* CdZn2Te3 in P3m1: DFT-LDA isotropic shear modulus μ (Hill approximation) 21.15 GPa, polycrystalline Young's modulus (Hill) 55.82 GPa, elastic modulus C11 82.92 GPa, elastic modulus C12 36.02 GPa, elastic modulus C13 32.93 GPa
* MgHgZn3Se5 in R3m: PET-MAD-S 1.6 (machine-learned potential) isotropic shear modulus μ (Hill approximation) 22.47 GPa, polycrystalline Young's modulus (Hill) 59.19 GPa, ν_H 0.317, longitudinal wave speed c_L in a polycrystal 3.915 km/s, transverse acoustic velocity v_T in polycrystalline form 2.027 km/s, Debye temperature from elastic constants 231.7 K
* fluorite-type PtAl2: MACE-MPA-0 (machine-learned potential) isotropic shear modulus μ (Hill approximation) 36.96 GPa, polycrystalline Young's modulus (Hill) 100.3 GPa, elastic modulus C11 152.6 GPa, elastic modulus C12 99.71 GPa, elastic modulus C44 46.23 GPa
* Sn2GeSi in P-4m2: DFT (PBEsol) (remark: doubtful) isotropic shear modulus μ (Hill approximation) 29.98 GPa, polycrystalline Young's modulus (Hill) 76.57 GPa, elastic modulus C11 102.4 GPa, elastic modulus C12 25.89 GPa, elastic modulus C13 43.08 GPa, elastic modulus C33 85.98 GPa
* CdHgSe2 in R3m: Stillinger-Weber (force field) isotropic shear modulus μ (Hill approximation) 24.60 GPa, polycrystalline Young's modulus (Hill) 63.84 GPa, relative energy vs. the Pmn21 polymorph 0.060 meV per atom, ν_H 0.298, longitudinal wave speed c_L in a polycrystal 3.491 km/s, transverse acoustic velocity v_T in polycrystalline form 1.874 km/s
* CuZn3O4 in Amm2: MACE-MPA-0 (machine-learned potential) isotropic shear modulus μ (Hill approximation) 29.75 GPa, polycrystalline Young's modulus (Hill) 82.38 GPa, ν_H 0.385, longitudinal wave speed c_L in a polycrystal 5.402 km/s, transverse acoustic velocity v_T in polycrystalline form 2.338 km/s, Debye temperature from elastic constants 340.2 K
* SiGe in R-3m: DFT (PBE) isotropic shear modulus μ (Hill approximation) 54.70 GPa, polycrystalline Young's modulus (Hill) 131.9 GPa, elastic modulus C11 154.8 GPa, elastic modulus C12 39.21 GPa, elastic modulus C13 30.49 GPa
* Hf3WC4 in R-3m: SevenNet-0 (machine-learned potential) isotropic shear modulus μ (Hill approximation) 117.4 GPa, polycrystalline Young's modulus (Hill) 308.0 GPa, elastic modulus C11 430.0 GPa, elastic modulus C12 187.1 GPa, elastic modulus C13 208.5 GPa, elastic modulus C33 388.4 GPa
* Fe7CoMnNi5 in P4mm: PET-OMat-S (machine-learned potential) isotropic shear modulus μ (Hill approximation) 80.80 GPa, polycrystalline Young's modulus (Hill) 203.6 GPa, elastic modulus C11 291.1 GPa, elastic modulus C12 6.93 GPa, elastic modulus C13 113.2 GPa, elastic modulus C33 228.7 GPa
* SnTiSi2O8 in I-4m2: SevenNet-l3i5 (machine-learned potential) isotropic shear modulus μ (Hill approximation) 81.55 GPa, polycrystalline Young's modulus (Hill) 217.4 GPa, elastic modulus C11 373.9 GPa, elastic modulus C12 89.29 GPa, elastic modulus C13 155.1 GPa, elastic modulus C33 420.6 GPa
* K2AgInBr6 in Fm-3m: PET-OMAD-S (machine-learned potential) isotropic shear modulus μ (Hill approximation) 9.55 GPa, polycrystalline Young's modulus (Hill) 25.73 GPa, elastic modulus C11 48.08 GPa, elastic modulus C12 18.01 GPa, elastic modulus C44 6.99 GPa, ν_H 0.347
* PtFeNi2 in Pmmm: MACE-MPA-0 (machine-learned potential) (remark: not the ground state) isotropic shear modulus μ (Hill approximation) 78.89 GPa, polycrystalline Young's modulus (Hill) 209.0 GPa, largest normal-mode wavenumber at the simulation cell's Brillouin-zone center 227.0 cm-1, ν_H 0.325, longitudinal wave speed c_L in a polycrystal 4.994 km/s, transverse acoustic velocity v_T in polycrystalline form 2.545 km/s